DFT results

Q: What does DFT-HSE06 give for orthorhombic Ga2BAs2Sb (Imm2, no. 44)?
A: The calculated band-gap energy is 1.3 eV.

Q: What does DFT-HSE06 give for orthorhombic intermetallic V6W5Mo (001) (Immm, no. 71) (19.3 Å film)?
A: The calculated band-gap energy is 0.0 eV.

Q: What does HSE06+D3 give for monoclinic RhSbSe4 (C2/m, no. 12)?
A: The calculated band-gap energy is 0.9 eV.

Q: What does DFT-r2SCAN give for monoclinic Sr2ZnNAs (100) (P2_1/m, no. 11) (19.5 Å film)?
A: The calculated band-gap energy is 0.9 eV.

Q: What does DFT-r2SCAN give for HfTi3Cr2Ir2 (I4mm)?
A: The calculated band-gap energy is 0.0 eV.

Task: estimate the DFT-PBEsol result for tetragonal intermetallic MgPt5Ag2 (100) (I4/mmm, no. 139) (7.9 Å film).
Answer: calculated band-gap energy 0.0 eV

Task: estimate the PBEsol+SOC result for cubic MnTiF6 (manganese titanium fluoride) (Fm-3m, no. 225).
Answer: calculated band-gap energy 1.5 eV

Q: What does PBEsol+SOC give for the (101) surface of Fe2PtPdNi2 (P4/mmm) (5.1 Å film)?
A: The calculated band-gap energy is 0.0 eV.

Task: estimate the HSE12 result for the (010) surface of Ge3Si (Pmc21) (20.6 Å film, hydrogen-capped).
Answer: calculated band-gap energy 1.3 eV

Q: What does HSE12 give for tetragonal In3Ga2Te5 (indium gallium telluride) (I4/mmm, no. 139)?
A: The calculated band-gap energy is 0.0 eV.

Task: estimate the HISS result for orthorhombic intermetallic ScTa2Ru (010) (Immm, no. 71) (6.7 Å film).
Answer: calculated band-gap energy 0.0 eV

Q: What does DFT-HSE06 give for the (10-10) surface of Au3Cu2Zn3 (P-62m) (6.0 Å film)?
A: The calculated band-gap energy is 0.0 eV.

Task: estimate the DFT-HSE06 result for a (001) slab of monoclinic Ba2NbN3 (barium niobium nitride) (C2/c, no. 15) (13.1 Å film).
Answer: calculated band-gap energy 2.8 eV

Q: What does DFT-HSE06 give for rhombohedral intermetallic IrRh2CoAl4 (11-20) (R-3m, no. 166) (4.2 Å film)?
A: The calculated band-gap energy is 0.0 eV.

Task: estimate the PBEsol+U result for the (100) surface of PuOBr (P4/nmm) (10.1 Å film) (remark: doubtful: the gap is so narrow that the bands may be crossed or inverted).
Answer: calculated band-gap energy 0.1 eV

Task: estimate the DFT-HSE06 result for MgAg3 (P63/mmc).
Answer: calculated band-gap energy 0.0 eV

Task: estimate the HSE06+D3(BJ) result for a 2D sheet of monoclinic HfVSe4 (hafnium vanadium selenide) (P2_1/m, no. 11) (2 layers).
Answer: calculated band-gap energy 0.0 eV

Q: What does DFT-PBEsol give for the (10-11) surface of Rh2Co3 (R-3m) (4.5 Å film)?
A: The calculated band-gap energy is 0.0 eV.

Task: estimate the DFT-HSE06 result for orthorhombic intermetallic MnFe3Co2Ni4 (Pmm2, no. 25) (remark: doubtful: it relaxed to a cell whose proportions differ from the given one's by over 8%).
Answer: calculated band-gap energy 0.0 eV

Q: What does DFT-HSE06 give for tetragonal Nb2Ir2GaSb (niobium iridium gallium antimonide) (I-42d, no. 122)?
A: The calculated band-gap energy is 1.0 eV.

Q: What does HSE06@PBE give for Bi4Se4ICl3 (Pm)?
A: The calculated band-gap energy is 2.1 eV.

Q: What does DFT-HSE06 give for a (100) slab of tetragonal YbRu2Ge2 (ytterbium ruthenium germanide) (I4/mmm, no. 139) (10.5 Å film)?
A: The calculated band-gap energy is 0.0 eV.

Task: estimate the optB86b-vdW result for rhombohedral In3Al2Sb5 (indium aluminum antimonide) (R3m, no. 160).
Answer: calculated band-gap energy 0.2 eV

Experimentally, Cr2B (I4/mcm) has a band gap of 0 eV (tetragonal, metallic, no gap).
Q: What does DFT-HSE06 give for tetragonal Cr2B (chromium boride) (I4/mcm, no. 140)?
A: The calculated band-gap energy is 0.0 eV.